Relaxed structures from a DFT study of interstitial Li at the Si core of the basal 30° Shockley partial in SiC (P63mc)

They can include metastable forms and reference structures, such as a clean host or a free molecule. Learned potentials proposed many of the starting structures, and made any amorphous part.

The defect in the dipole's cell (C448LiSi448, charge +2, net moment 1 μB), relaxed in r2SCAN:
897
Lattice="19.1785 -20.1684 -0.681 18.2296 20.1684 0.7312 0 0 12.3107" pbc="T T T"
Si 11.869 0.266 0.047
Si 20.809 -2.202 0.131
C 15.398 -0.329 0.088
C 17.268 -17.957 0.189
Si 20.837 -17.332 0.194
C 20.887 -15.442 0.248
C 20.895 -5.355 0.24
Si 19.101 -4.73 0.228
C 19.05 -2.834 0.157
C 24.428 -2.804 0.182
Si 15.491 -2.218 0.193
Si 26.199 -2.149 0.183
C 15.551 -15.434 0.284
Si 19.116 -14.808 0.259
C 19.141 -12.913 0.29
C 24.502 -12.927 0.313
Si 15.587 -12.284 0.324
Si 20.926 -12.291 0.29
C 15.593 -10.402 0.324
C 20.932 -10.399 0.301
Si 17.37 -9.771 0.301
Si 22.713 -9.767 0.321
C 17.362 -7.879 0.283
C 22.705 -7.864 0.314
Si 15.582 -7.259 0.298
Si 20.916 -7.248 0.282
C 15.563 -5.374 0.271
Si 13.782 -4.754 0.311
Si 24.469 -4.707 0.274
C 13.743 -2.861 0.276
Si 10.25 -2.316 0.337
C 13.805 -12.902 0.364
C 10.257 -10.387 0.428
C 26.288 -10.405 0.382
Si 12.038 -9.769 0.376
Si 28.071 -9.775 0.449
C 12.034 -7.89 0.356
Si 10.253 -7.281 0.417
Si 26.283 -7.225 0.387
C 10.25 -5.411 0.421
C 26.278 -5.308 0.352
C 28.067 -7.858 0.474
Si 8.479 -4.782 0.495
Si 29.898 -4.709 0.538
C 8.487 -2.905 0.535
C 31.673 -5.351 0.594
C 29.936 -2.802 0.599
Si 4.999 -2.22 0.649
Si 8.667 0.248 0.591
C 3.219 -2.844 0.665
Si 31.756 -2.196 0.687
C 5.072 -0.327 0.747
C 31.867 -0.298 0.836
Si 3.325 0.313 0.776
Si 35.422 0.323 0.834
Si 30.138 0.347 0.909
C 3.425 2.203 0.872
Si 7.051 2.787 0.937
C 8.848 2.115 0.989
C 30.196 2.241 1.027
Si 33.745 2.85 0.96
C 7.09 4.685 0.995
Si 5.304 5.336 0.963
Si 7.112 7.856 1.039
Si 28.486 2.994 1.136
Si 10.699 5.295 1.121
Si 32.022 5.381 1.069
C 10.691 7.211 1.123
C 28.49 4.837 1.162
Si 26.708 5.434 1.242
C 26.708 7.303 1.233
Si 12.473 7.85 1.205
Si 28.487 7.913 1.174
C 12.466 9.753 1.214
Si 24.926 10.405 1.228
C 24.929 12.283 1.223
Si 12.475 12.917 1.246
C 25 2.253 1.32
C 12.499 4.684 1.258
C 23.183 4.755 1.325
Si 16.077 5.35 1.328
Si 21.401 5.377 1.344
C 16.054 7.246 1.283
C 21.385 7.266 1.31
Si 17.828 7.877 1.304
Si 23.152 7.903 1.286
C 17.819 9.766 1.292
C 23.15 9.779 1.266
Si 14.25 10.387 1.261
Si 19.597 10.401 1.292
C 14.254 12.29 1.28
C 19.604 12.293 1.299
Si 17.829 12.915 1.307
Si 23.159 12.912 1.27
C 17.853 14.805 1.338
C 23.174 14.793 1.3
Si 16.084 15.436 1.336
Si 21.411 15.432 1.336
Si 25.062 0.36 1.433
C 14.343 2.19 1.423
C 19.71 2.216 1.431
Si 12.524 2.785 1.354
Si 17.916 2.838 1.429
Si 23.217 2.872 1.375
C 17.867 4.726 1.36
C 16.131 17.334 1.396
Si 17.925 17.964 1.414
C 23.346 -0.3 1.533
Si 19.806 0.322 1.539
C 17.999 19.859 1.492
C 18.063 -0.321 1.578
Si 14.453 0.299 1.601
C 19.93 -17.959 1.718
Si 18.17 -17.327 1.737
C 16.395 -2.845 1.732
C 21.722 -2.825 1.692
Si 18.148 -2.21 1.686
Si 23.479 -2.189 1.676
C 12.665 -0.351 1.694
C 18.215 -15.439 1.792
Si 16.45 -14.802 1.823
Si 21.794 -14.816 1.796
C 21.819 -12.916 1.827
Si 18.253 -12.289 1.834
Si 23.607 -12.297 1.849
C 18.26 -10.401 1.839
Si 20.039 -9.769 1.837
C 14.695 -7.879 1.846
C 20.031 -7.872 1.823
Si 18.247 -7.253 1.815
C 18.226 -5.364 1.78
C 23.578 -5.342 1.814
Si 16.44 -4.738 1.792
Si 21.775 -4.724 1.772
C 27.199 -2.74 1.797
Si 12.829 -2.233 1.807
C 16.471 -12.912 1.854
Si 12.926 -12.269 1.914
C 12.928 -10.396 1.906
C 23.609 -10.397 1.867
Si 14.704 -9.768 1.866
Si 25.393 -9.767 1.912
C 25.387 -7.851 1.917
Si 12.914 -7.263 1.883
Si 23.594 -7.241 1.857
C 12.895 -5.378 1.867
Si 11.114 -4.755 1.943
Si 27.191 -4.681 1.892
Si 9.364 -9.769 1.975
C 9.363 -7.896 1.962
Si 7.589 -7.272 2.022
Si 28.968 -7.236 2.03
C 7.598 -5.398 2.045
C 28.976 -5.323 2.046
C 11.068 -2.83 1.95
Si 5.839 -4.748 2.104
Si 7.665 -2.257 2.116
Si 29.046 -2.182 2.133
Si 32.587 -4.729 2.155
C 5.876 -2.855 2.163
C 32.634 -2.827 2.222
Si 2.349 -2.208 2.214
C 7.826 -0.366 2.195
Si 34.438 -2.203 2.262
C 2.417 -0.313 2.291
Si 0.668 0.32 2.314
Si 6.026 0.288 2.276
Si 27.621 0.602 2.272
C 34.518 -0.306 2.361
Si 32.769 0.333 2.394
C 6.125 2.175 2.444
Si 4.345 2.82 2.428
C 29.231 -0.295 2.467
C 32.844 2.22 2.493
C 4.394 4.713 2.486
Si 9.781 2.726 2.619
Si 31.101 2.87 2.562
C 9.792 4.645 2.624
C 31.124 4.752 2.615
Si 8.002 5.307 2.558
C 8.008 7.221 2.583
C 27.617 2.385 2.703
Si 29.373 5.428 2.694
C 29.376 7.299 2.705
Si 9.793 7.845 2.651
C 9.788 9.754 2.678
Si 11.571 10.386 2.744
Si 25.847 2.938 2.824
C 25.826 4.799 2.8
Si 13.396 5.328 2.799
Si 24.05 5.407 2.847
C 13.377 7.23 2.759
C 24.043 7.286 2.822
Si 15.155 7.864 2.81
Si 20.493 7.888 2.847
Si 25.816 7.912 2.778
C 15.145 9.759 2.806
C 20.486 9.772 2.83
C 25.816 9.781 2.76
Si 16.927 10.393 2.828
Si 22.262 10.406 2.81
C 11.571 12.298 2.77
C 16.933 12.291 2.841
C 22.268 12.292 2.811
Si 15.155 12.912 2.829
Si 20.496 12.916 2.839
C 11.608 2.136 2.896
C 22.363 2.23 2.936
C 15.193 4.713 2.868
C 20.53 4.737 2.896
Si 18.744 5.363 2.891
C 18.722 7.256 2.85
C 15.179 14.807 2.86
C 20.517 14.802 2.869
Si 18.751 15.436 2.886
C 18.794 17.33 2.943
C 26.067 -0.258 2.996
C 17.04 2.206 2.977
Si 15.239 2.824 2.95
Si 20.574 2.851 2.956
C 15.406 -0.334 3.132
C 20.709 -0.312 3.1
Si 17.15 0.311 3.09
Si 22.448 0.34 3.052
C 19.052 -2.833 3.24
Si 20.811 -2.201 3.214
Si 26.164 -2.192 3.216
C 17.269 -17.957 3.267
Si 20.838 -17.333 3.27
C 20.888 -15.442 3.325
Si 19.116 -14.808 3.336
C 15.564 -5.375 3.346
C 20.896 -5.354 3.321
Si 19.102 -4.73 3.308
C 13.744 -2.866 3.332
C 24.414 -2.806 3.252
Si 15.491 -2.221 3.258
Si 11.793 0.255 3.295
C 15.552 -15.434 3.362
C 13.806 -12.902 3.442
C 19.141 -12.913 3.367
C 24.5 -12.924 3.39
Si 15.588 -12.284 3.4
Si 20.926 -12.291 3.367
C 15.593 -10.402 3.399
C 20.932 -10.399 3.379
Si 17.37 -9.771 3.378
Si 22.713 -9.768 3.4
C 12.034 -7.89 3.433
C 17.362 -7.879 3.36
C 22.705 -7.864 3.394
Si 15.583 -7.259 3.375
Si 20.916 -7.248 3.361
C 26.28 -5.3 3.429
Si 13.783 -4.756 3.384
Si 24.465 -4.714 3.35
C 10.257 -10.386 3.506
C 26.288 -10.405 3.46
Si 12.038 -9.769 3.452
Si 28.071 -9.775 3.527
Si 10.253 -7.283 3.485
Si 26.284 -7.224 3.466
C 10.248 -5.414 3.491
C 28.067 -7.857 3.552
Si 8.476 -4.788 3.584
Si 29.902 -4.72 3.617
C 8.475 -2.915 3.646
Si 10.229 -2.315 3.597
C 31.676 -5.355 3.671
C 3.219 -2.843 3.736
C 29.946 -2.813 3.687
Si 5 -2.22 3.718
Si 31.764 -2.194 3.767
C 5.082 -0.326 3.791
Si 3.329 0.312 3.833
Si 8.594 0.263 3.84
C 31.86 -0.296 3.926
Si 35.426 0.322 3.912
C 3.427 2.202 3.947
Si 30.131 0.369 3.993
Si 7.037 2.802 4.022
Si 33.746 2.85 4.036
Si 5.301 5.341 4.042
C 8.813 2.139 4.085
C 30.208 2.243 4.11
C 7.082 4.695 4.074
Si 32.023 5.381 4.146
Si 7.112 7.856 4.117
Li 27.618 -0.716 4.243
C 10.219 -0.505 4.159
Si 28.489 2.942 4.224
C 28.485 4.804 4.248
Si 10.7 5.295 4.195
C 10.691 7.211 4.199
C 12.504 4.688 4.329
Si 26.711 5.426 4.32
C 26.71 7.298 4.311
Si 12.474 7.849 4.282
Si 28.487 7.915 4.252
C 12.466 9.752 4.292
C 23.15 9.779 4.344
Si 14.251 10.386 4.338
Si 24.926 10.405 4.305
C 24.929 12.284 4.3
Si 12.477 12.914 4.323
Si 23.159 12.912 4.345
C 25.009 2.271 4.396
Si 12.537 2.796 4.425
C 17.866 4.725 4.438
C 23.184 4.757 4.402
Si 16.075 5.348 4.406
Si 21.401 5.378 4.422
C 16.053 7.245 4.361
C 21.385 7.267 4.388
Si 17.828 7.876 4.382
Si 23.152 7.903 4.363
C 17.819 9.765 4.37
Si 19.597 10.4 4.37
C 14.255 12.289 4.358
C 19.604 12.293 4.377
Si 17.829 12.914 4.385
C 17.853 14.805 4.416
C 23.174 14.794 4.373
Si 16.085 15.435 4.414
Si 21.411 15.433 4.411
Si 25.109 0.397 4.506
C 14.359 2.192 4.495
C 19.707 2.216 4.509
Si 17.913 2.837 4.507
Si 23.219 2.876 4.452
C 16.132 17.333 4.474
Si 17.926 17.963 4.493
C 23.385 -0.291 4.604
Si 19.797 0.322 4.618
C 18.001 19.859 4.572
C 18.046 -0.32 4.657
Si 14.537 0.298 4.663
C 19.933 -17.96 4.796
Si 18.172 -17.328 4.815
C 16.385 -2.842 4.811
C 21.736 -2.819 4.772
Si 18.142 -2.209 4.765
Si 23.499 -2.181 4.768
C 12.849 -0.366 4.751
C 18.216 -15.44 4.87
Si 16.45 -14.802 4.901
Si 21.791 -14.812 4.874
C 16.47 -12.911 4.932
C 21.817 -12.914 4.905
Si 18.253 -12.288 4.911
Si 23.607 -12.297 4.928
C 18.259 -10.401 4.916
C 23.61 -10.397 4.946
Si 14.708 -9.774 4.944
Si 20.038 -9.769 4.915
C 14.706 -7.892 4.924
C 20.029 -7.872 4.901
Si 18.245 -7.253 4.893
Si 23.595 -7.239 4.936
C 12.928 -5.417 4.944
C 18.223 -5.363 4.858
C 23.582 -5.337 4.894
Si 16.435 -4.737 4.87
Si 21.78 -4.72 4.851
C 27.205 -2.72 4.887
Si 12.874 -2.26 4.881
Si 12.926 -12.268 4.991
C 12.929 -10.394 4.984
Si 25.394 -9.766 4.99
C 9.365 -7.888 5.04
C 25.388 -7.849 4.995
Si 12.931 -7.283 4.96
Si 11.154 -4.835 5.017
Si 27.192 -4.674 4.973
C 11.168 -3.007 5.02
Si 9.366 -9.765 5.053
Si 7.588 -7.274 5.101
Si 28.967 -7.237 5.109
C 7.59 -5.403 5.125
C 28.977 -5.321 5.126
Si 5.829 -4.754 5.183
Si 32.589 -4.732 5.234
C 5.843 -2.868 5.242
Si 7.602 -2.25 5.198
C 32.637 -2.83 5.301
Si 2.357 -2.208 5.292
Si 29.087 -2.228 5.252
Si 34.441 -2.204 5.34
C 7.615 -0.357 5.295
C 2.437 -0.313 5.368
C 34.525 -0.307 5.438
Si 0.677 0.318 5.391
Si 5.929 0.304 5.367
C 29.157 -0.27 5.51
Si 32.782 0.334 5.466
C 6.101 2.189 5.524
Si 4.334 2.831 5.508
C 32.849 2.221 5.572
Si 31.109 2.876 5.639
C 4.388 4.721 5.564
Si 8.003 5.308 5.635
Si 9.8 2.739 5.686
C 9.798 4.652 5.701
C 31.127 4.755 5.692
C 8.009 7.221 5.661
Si 9.794 7.844 5.729
C 27.602 2.385 5.801
Si 29.376 5.43 5.765
C 13.375 7.228 5.838
C 29.377 7.299 5.779
C 9.788 9.754 5.755
C 25.817 9.782 5.837
Si 11.571 10.386 5.822
C 11.571 12.298 5.848
C 10.245 -0.514 5.899
Si 25.83 2.945 5.913
C 15.191 4.713 5.948
C 25.825 4.802 5.882
Si 13.393 5.324 5.88
Si 24.047 5.409 5.926
C 18.723 7.256 5.928
C 24.043 7.287 5.9
Si 15.154 7.863 5.888
Si 20.493 7.888 5.924
Si 25.817 7.913 5.855
C 15.145 9.758 5.883
C 20.487 9.772 5.908
Si 16.927 10.393 5.906
Si 22.262 10.407 5.888
C 16.933 12.29 5.919
C 22.269 12.294 5.889
Si 15.156 12.911 5.907
Si 20.497 12.917 5.916
C 15.181 14.806 5.938
C 20.518 14.803 5.947
C 11.639 2.155 5.955
C 22.364 2.231 6.011
Si 15.235 2.823 6.031
Si 20.575 2.851 6.032
C 20.53 4.737 5.972
Si 18.744 5.363 5.968
Si 18.752 15.436 5.964
C 18.798 17.331 6.021
C 26.019 -0.269 6.087
Si 22.456 0.341 6.124
C 17.037 2.207 6.058
C 15.397 -0.329 6.243
C 20.715 -0.311 6.17
Si 11.869 0.266 6.202
Si 17.145 0.313 6.188
Si 27.634 0.61 6.162
C 17.27 -17.957 6.345
Si 20.837 -17.332 6.349
C 19.054 -2.833 6.314
C 24.444 -2.794 6.338
Si 15.491 -2.218 6.348
Si 20.815 -2.2 6.29
C 15.553 -15.433 6.44
C 20.887 -15.442 6.403
Si 19.116 -14.808 6.414
C 19.141 -12.913 6.445
Si 20.926 -12.291 6.446
C 17.362 -7.878 6.439
Si 20.917 -7.247 6.438
C 15.563 -5.374 6.426
C 20.897 -5.353 6.397
Si 19.103 -4.729 6.384
Si 24.474 -4.703 6.431
C 13.743 -2.861 6.431
Si 26.221 -2.16 6.372
C 13.806 -12.901 6.52
C 24.502 -12.927 6.468
Si 15.588 -12.284 6.48
C 15.593 -10.402 6.48
C 20.932 -10.398 6.457
C 26.288 -10.404 6.538
Si 12.038 -9.769 6.531
Si 17.37 -9.771 6.456
Si 22.713 -9.766 6.478
C 12.034 -7.89 6.511
C 22.706 -7.862 6.471
Si 15.582 -7.259 6.453
Si 26.285 -7.221 6.543
C 26.284 -5.297 6.507
Si 13.781 -4.754 6.466
Si 10.25 -2.316 6.492
C 10.257 -10.387 6.583
Si 28.071 -9.775 6.604
C 28.067 -7.857 6.63
Si 10.253 -7.281 6.572
C 10.25 -5.411 6.576
Si 8.479 -4.782 6.651
Si 29.905 -4.727 6.703
C 8.487 -2.905 6.69
Si 8.667 0.248 6.746
C 31.678 -5.356 6.75
C 3.219 -2.844 6.82
C 29.958 -2.818 6.781
Si 4.999 -2.22 6.805
Si 31.774 -2.2 6.849
C 5.073 -0.327 6.903
Si 3.325 0.313 6.931
C 31.874 -0.301 6.987
Si 35.425 0.323 6.99
C 3.425 2.203 7.027
Si 30.162 0.362 7.065
C 8.848 2.115 7.144
Si 7.051 2.787 7.092
Si 33.747 2.85 7.115
Si 5.304 5.336 7.118
C 30.208 2.248 7.183
C 7.09 4.685 7.15
Si 32.024 5.382 7.225
Si 7.112 7.856 7.194
Si 28.502 2.996 7.315
C 28.49 4.834 7.326
Si 10.698 5.295 7.276
C 10.691 7.211 7.278
Si 28.488 7.914 7.329
C 12.499 4.684 7.413
Si 26.707 5.433 7.401
C 16.054 7.246 7.439
C 26.709 7.302 7.389
Si 12.474 7.85 7.36
Si 23.152 7.903 7.441
C 12.466 9.752 7.37
C 17.819 9.766 7.447
C 23.15 9.779 7.422
Si 14.251 10.385 7.416
Si 19.597 10.401 7.448
Si 24.926 10.405 7.384
C 14.255 12.289 7.436
C 24.929 12.283 7.378
Si 12.477 12.912 7.402
Si 23.159 12.912 7.425
C 24.999 2.259 7.479
Si 12.524 2.786 7.509
Si 23.213 2.875 7.532
C 17.867 4.727 7.514
C 23.183 4.756 7.48
Si 16.076 5.35 7.483
Si 21.4 5.378 7.5
C 21.385 7.266 7.466
Si 17.828 7.877 7.46
C 19.604 12.293 7.454
Si 17.829 12.914 7.463
C 17.853 14.805 7.493
C 23.174 14.793 7.455
Si 16.085 15.435 7.492
Si 21.411 15.432 7.491
Si 25.07 0.373 7.612
C 14.342 2.19 7.578
C 19.708 2.216 7.585
Si 17.916 2.839 7.583
C 16.132 17.333 7.553
Si 17.926 17.963 7.57
C 18.001 19.859 7.648
C 18.062 -0.321 7.731
C 23.357 -0.297 7.688
Si 19.805 0.323 7.692
C 21.735 -2.822 7.849
Si 18.148 -2.21 7.841
Si 23.5 -2.186 7.846
C 12.665 -0.351 7.849
Si 14.452 0.299 7.756
C 19.93 -17.959 7.874
Si 18.171 -17.327 7.893
C 18.215 -15.439 7.948
C 18.226 -5.364 7.934
Si 16.44 -4.738 7.947
Si 21.78 -4.721 7.929
C 16.395 -2.845 7.887
Si 16.45 -14.802 7.979
Si 21.794 -14.816 7.951
C 16.471 -12.912 8.009
C 21.819 -12.916 7.982
Si 18.254 -12.289 7.989
Si 23.607 -12.297 8.004
C 18.26 -10.401 7.994
C 23.61 -10.397 8.022
Si 14.704 -9.768 8.022
Si 20.039 -9.769 7.992
C 14.695 -7.879 8.001
C 20.031 -7.872 7.978
Si 12.914 -7.263 8.038
Si 18.247 -7.253 7.97
Si 23.596 -7.236 8.013
C 12.895 -5.378 8.022
C 23.584 -5.334 7.971
C 27.206 -2.731 7.974
Si 12.828 -2.233 7.962
Si 12.927 -12.267 8.069
C 12.928 -10.395 8.062
Si 9.364 -9.768 8.13
Si 25.394 -9.766 8.067
C 9.362 -7.896 8.117
C 25.388 -7.849 8.072
Si 11.114 -4.755 8.098
Si 27.191 -4.674 8.058
C 11.068 -2.83 8.106
Si 7.589 -7.272 8.177
Si 28.967 -7.237 8.188
C 7.598 -5.398 8.2
C 28.976 -5.324 8.206
Si 5.839 -4.748 8.26
Si 32.588 -4.729 8.314
C 5.876 -2.855 8.318
Si 7.665 -2.257 8.272
Si 29.04 -2.181 8.299
C 7.826 -0.366 8.35
C 32.636 -2.827 8.384
Si 2.349 -2.208 8.37
Si 34.44 -2.203 8.421
C 2.418 -0.313 8.447
Si 6.026 0.288 8.431
C 34.518 -0.306 8.517
Si 0.668 0.32 8.47
C 29.232 -0.29 8.576
Si 32.77 0.334 8.554
C 6.125 2.175 8.599
C 32.847 2.22 8.65
Si 4.345 2.82 8.584
C 4.394 4.713 8.642
Si 27.615 0.559 8.677
Si 31.107 2.874 8.725
Si 8.002 5.307 8.713
C 8.008 7.221 8.738
Si 9.781 2.726 8.774
C 9.792 4.645 8.78
C 31.126 4.754 8.77
Si 9.793 7.845 8.807
C 9.788 9.754 8.833
C 27.611 2.37 8.866
Si 29.377 5.434 8.853
C 13.376 7.23 8.915
C 29.377 7.302 8.86
Si 25.816 7.913 8.934
C 25.815 9.781 8.915
Si 11.571 10.386 8.9
C 11.571 12.298 8.926
Si 25.834 2.936 8.993
C 15.193 4.714 9.023
C 25.826 4.797 8.958
Si 13.396 5.328 8.954
Si 18.743 5.363 9.046
Si 24.048 5.407 9.004
C 18.722 7.256 9.006
C 24.043 7.286 8.978
Si 15.155 7.864 8.966
Si 20.492 7.888 9.002
C 15.145 9.759 8.961
C 20.486 9.772 8.985
Si 16.927 10.393 8.984
Si 22.261 10.406 8.965
C 16.933 12.291 8.997
C 22.268 12.292 8.966
Si 15.156 12.911 8.985
Si 20.496 12.916 8.994
C 15.18 14.807 9.016
C 20.517 14.802 9.025
Si 18.751 15.436 9.042
C 11.608 2.136 9.051
C 17.04 2.206 9.131
C 22.357 2.231 9.089
Si 15.239 2.824 9.106
Si 20.571 2.852 9.11
C 20.528 4.737 9.051
C 18.794 17.33 9.1
C 20.703 -0.312 9.249
C 26.049 -0.254 9.175
Si 17.149 0.312 9.244
Si 22.441 0.339 9.207
C 15.406 -0.334 9.287
C 17.269 -17.957 9.423
Si 20.838 -17.333 9.425
C 19.052 -2.834 9.394
C 24.448 -2.79 9.417
Si 15.491 -2.221 9.413
Si 20.811 -2.201 9.368
Si 26.23 -2.142 9.445
C 15.553 -15.433 9.517
C 20.888 -15.442 9.48
Si 19.116 -14.808 9.491
C 19.141 -12.913 9.523
C 24.5 -12.924 9.545
Si 20.927 -12.291 9.523
C 20.932 -10.399 9.534
Si 17.37 -9.771 9.533
C 17.362 -7.879 9.515
C 22.706 -7.863 9.548
Si 15.583 -7.259 9.53
Si 20.916 -7.247 9.515
C 15.564 -5.375 9.501
C 20.896 -5.354 9.474
Si 13.783 -4.756 9.539
Si 19.102 -4.73 9.462
Si 24.476 -4.699 9.509
C 13.744 -2.866 9.487
Si 11.793 0.256 9.45
C 13.807 -12.901 9.597
Si 15.588 -12.284 9.556
C 15.593 -10.402 9.554
C 26.288 -10.405 9.615
Si 12.038 -9.769 9.607
Si 22.713 -9.767 9.555
C 12.034 -7.89 9.588
Si 10.253 -7.282 9.641
Si 26.284 -7.223 9.622
C 10.248 -5.414 9.647
C 26.282 -5.304 9.587
C 10.257 -10.385 9.661
Si 28.071 -9.775 9.682
C 28.067 -7.859 9.708
Si 8.476 -4.788 9.739
C 31.672 -5.35 9.828
Si 29.896 -4.709 9.778
C 8.475 -2.915 9.801
C 29.932 -2.798 9.843
Si 10.229 -2.315 9.753
C 3.22 -2.843 9.892
Si 5 -2.22 9.874
Si 31.751 -2.192 9.925
C 5.082 -0.326 9.946
Si 3.33 0.312 9.988
Si 8.594 0.263 9.996
C 31.846 -0.293 10.074
Si 35.425 0.323 10.069
C 3.427 2.202 10.102
Si 30.109 0.372 10.164
C 8.813 2.139 10.24
Si 7.037 2.802 10.177
Si 33.746 2.85 10.194
C 7.082 4.695 10.229
Si 5.301 5.341 10.197
C 10.219 -0.505 10.314
C 30.202 2.248 10.262
Si 32.024 5.382 10.303
Si 7.112 7.856 10.272
Si 28.483 2.953 10.394
C 28.485 4.812 10.399
Si 10.7 5.295 10.351
C 10.691 7.211 10.354
Si 12.474 7.849 10.438
Si 28.487 7.917 10.407
C 12.466 9.752 10.448
C 12.504 4.688 10.484
Si 26.709 5.429 10.478
C 16.053 7.245 10.517
C 21.384 7.267 10.543
C 26.709 7.3 10.466
Si 17.827 7.877 10.538
Si 23.151 7.903 10.519
C 17.819 9.766 10.525
C 23.15 9.779 10.499
Si 14.25 10.387 10.494
Si 19.597 10.4 10.526
Si 24.926 10.406 10.461
C 14.253 12.291 10.514
C 19.604 12.293 10.533
C 24.929 12.285 10.455
Si 12.474 12.917 10.479
Si 17.829 12.914 10.541
Si 23.159 12.912 10.5
C 23.174 14.794 10.528
C 24.993 2.263 10.552
Si 12.537 2.796 10.58
Si 23.214 2.874 10.607
C 17.865 4.725 10.593
C 23.181 4.757 10.557
Si 16.075 5.348 10.561
Si 21.4 5.379 10.577
C 17.853 14.805 10.572
Si 16.085 15.436 10.571
Si 21.411 15.433 10.567
C 16.133 17.333 10.632
Si 17.926 17.963 10.649
C 23.356 -0.291 10.749
Si 25.085 0.377 10.672
C 14.359 2.192 10.65
C 19.706 2.216 10.664
Si 17.913 2.837 10.662
C 18 19.859 10.728
C 18.044 -0.32 10.811
Si 14.538 0.298 10.818
Si 19.794 0.321 10.771
C 21.732 -2.822 10.924
Si 18.14 -2.209 10.919
Si 23.496 -2.18 10.916
C 12.849 -0.366 10.906
C 19.933 -17.96 10.951
Si 18.171 -17.328 10.971
C 18.216 -15.439 11.025
Si 21.791 -14.812 11.03
Si 18.245 -7.253 11.048
C 18.222 -5.364 11.012
C 23.582 -5.338 11.046
Si 16.435 -4.737 11.025
Si 21.78 -4.721 11.005
C 16.384 -2.842 10.965
C 27.196 -2.737 11.048
Si 12.874 -2.26 11.036
Si 16.45 -14.802 11.057
C 16.47 -12.911 11.087
C 21.817 -12.914 11.06
Si 12.927 -12.267 11.146
Si 18.253 -12.289 11.067
Si 23.606 -12.297 11.083
C 12.929 -10.394 11.139
C 18.259 -10.401 11.072
C 23.61 -10.398 11.1
Si 14.709 -9.773 11.099
Si 20.038 -9.769 11.07
Si 25.393 -9.767 11.144
C 14.706 -7.892 11.079
C 20.029 -7.872 11.055
C 25.387 -7.852 11.149
Si 12.931 -7.283 11.116
Si 23.596 -7.238 11.089
C 12.928 -5.417 11.099
Si 27.188 -4.673 11.134
Si 9.366 -9.764 11.209
C 9.365 -7.888 11.196
Si 11.154 -4.835 11.173
C 11.168 -3.006 11.175
Si 7.588 -7.274 11.256
Si 28.967 -7.235 11.264
C 7.59 -5.403 11.28
C 28.973 -5.322 11.281
Si 5.829 -4.754 11.338
Si 32.586 -4.727 11.389
C 5.843 -2.868 11.397
Si 2.357 -2.208 11.447
Si 7.602 -2.25 11.354
Si 29.019 -2.158 11.373
C 32.633 -2.826 11.455
Si 34.436 -2.203 11.495
C 7.615 -0.357 11.45
C 2.436 -0.313 11.523
Si 0.676 0.318 11.546
Si 5.929 0.304 11.523
C 34.517 -0.306 11.591
Si 32.77 0.335 11.624
C 29.154 -0.263 11.657
C 6.101 2.189 11.679
C 32.845 2.221 11.727
Si 4.334 2.831 11.664
C 4.388 4.721 11.72
Si 9.8 2.739 11.842
Si 31.102 2.872 11.799
C 31.125 4.754 11.847
Si 8.003 5.308 11.79
C 8.009 7.221 11.816
C 27.589 2.383 11.928
C 9.798 4.652 11.857
Si 29.376 5.434 11.92
C 29.378 7.302 11.933
Si 9.794 7.844 11.884
C 9.788 9.753 11.911
C 25.821 4.803 12.036
Si 13.393 5.324 12.035
C 13.375 7.228 11.994
Si 15.154 7.864 12.044
Si 25.816 7.914 12.011
C 15.144 9.758 12.039
C 25.816 9.783 11.992
Si 11.571 10.387 11.977
Si 22.262 10.407 12.043
C 11.57 12.299 12.003
C 22.269 12.294 12.044
C 10.245 -0.514 12.055
C 11.639 2.155 12.111
Si 25.831 2.942 12.058
C 15.191 4.713 12.104
C 20.529 4.737 12.128
Si 18.744 5.363 12.123
Si 24.046 5.409 12.08
C 18.722 7.256 12.083
C 24.042 7.288 12.055
Si 20.493 7.888 12.08
C 20.487 9.772 12.063
Si 16.926 10.393 12.062
C 16.932 12.291 12.074
Si 15.155 12.912 12.062
Si 20.497 12.917 12.072
C 15.179 14.807 12.093
C 20.519 14.803 12.102
Si 18.753 15.436 12.12
C 25.948 -0.287 12.206
Si 27.585 0.564 12.244
C 17.038 2.206 12.214
C 22.36 2.23 12.167
Si 15.235 2.823 12.187
Si 20.573 2.851 12.188
C 18.798 17.332 12.177
C 20.707 -0.313 12.325
Si 17.146 0.312 12.343
Si 22.447 0.338 12.274
